Formula  Symmetry  Method  Result
Mo4Co3  P6/mmm, #191  r2SCAN  Im ε_inter at ħω = 3 eV 24; Im ε_inter at ħω = 5 eV 13
LaYZn2Ga2  P3m1, #156  r2SCAN  Im ε_inter at ħω = 0.5 eV 3.0; Im ε_inter at ħω = 0.75 eV 38; Im ε_inter at ħω = 1 eV 47; Im ε_inter at ħω = 1.25 eV 40; Im ε_inter at ħω = 1.5 eV 32; Im ε_inter at ħω = 2 eV 18